[Zn(NH2OH)(H2O)5]²⁺(aq) ⇌ [Zn(NH2OH)(OH)(H2O)4]⁺(aq) + H⁺(aq) (ligand, in any protonation state: hydroxylamine) was studied in r2SCAN-D4/SMD//B3LYP-D4 with 12 explicit outer waters (remark: the same calculation in ωB97M-V/SMD missed its lab check; the method's mean absolute error on like measurements is 2.6 log units), where its pKa at 25 °C equals 4.4.

Within r2SCAN+rVV10, the etch step Cl2(g) → Cl (on a further Si) + Cl (on a further Si), with the surface's Si-Si and Si-Si parted (the first reaction of Cl2 near the Si-Si back bond of (*Si)SiCl3; once the site has reacted with 2 HCl) on Si(111), with one H on each top Si atom (1.15 nm² cell) is found to have a zero-point correction to the activation barrier (from the adsorbed state) of -0.05 eV, a zero-point correction to the transition-state energy (relative to the separated reactants) of -0.04 eV, a zero-point correction to the adsorption energy before reaction of 0.01 eV and a zero-point correction to the reaction energy (from the separated reactants to the product) of 0.02 eV.

Within r2SCAN+rVV10//rev-vdW-DF2, the reaction Al(C2H5)Br* → AlBr* + C2H5* on Al-terminated γ-TiAl(110) (remark: this method puts whole depositions too far uphill; the slab's lower magnetic state isn't used) is found to have a reaction energy (each species adsorbed separately) of 0.39 eV.

Within DD-PBE0 + transition-state theory with r2SCAN prefactors, H_i defect in amorphous Ga-Zn oxide, cation ratio Ga:Zn = 1:1 (162-atom cell, configuration 5) (remark: a learned potential made the glass; the activation energy is too high, to judge by measurements) is found to have an activation energy of the defect's diffusivity (charge +1, 100 to 400 °C) of 1.00 eV and a log10 of the diffusivity's Arrhenius prefactor in cm²/s (charge +1, 100 to 400 °C) of -2.2.

the gas-phase dissociation GeMe(NMe2)⁻ → GeMe + NMe2⁻ was studied in ωB97M-V//ωB97X-D3(BJ) (remark: not checked against measurements), where its dissociation energy at 0 K equals 2.81 eV.

the reaction Ni(CH3CH(CH3)NCHCNCH(CH3)CH3)(iPr-dad)* → Ni(iPr-dad)* + CH3CH(CH3)NCHCNCH(CH3)CH3* on Si-terminated NiSi2(111) (iPr-dad: 1,4-diisopropyl-1,4-diazabutadiene) was studied in harmonic transition-state theory on rev-vdW-DF2 (remark: this method missed its lab check on barriers), where its log10 of the forward rate constant in s⁻¹ (200 °C) equals 2.3, its log10 of the forward rate constant in s⁻¹ (300 °C) equals 4.1, its log10 of the forward rate constant in s⁻¹ (400 °C) equals 5.4 and its log10 of the backward rate constant in s⁻¹ (300 °C, per site at unit coverages) equals -1.0.

An Al atom (bonded to 3 Cl, and to F of the surface) of intact adsorbed AlCl3 on α-cristobalite SiO2(101) with 4.9 F per nm² (coverage 0.61 per nm²) was studied in r2SCAN on r2SCAN+rVV10 geometries, where its Bader charge of Al (ground state) equals 2.40 e, its Bader charge of Al (with the core hole, counting its charge) equals 2.61 e and its adsorbate's gain of Bader electrons with the core hole (which overstates the charge transfer) equals 0.08.

Within HSE, polar orthorhombic (Pca21) HfO2 with Al on 6.25% of the cation sites and compensating vacancies on 1.56% of the O sites (stress-free, one quasi-random Hf30Al2O63 cell) (remark: not checked against measurements) is found to have a mean optical permittivity of 4.33.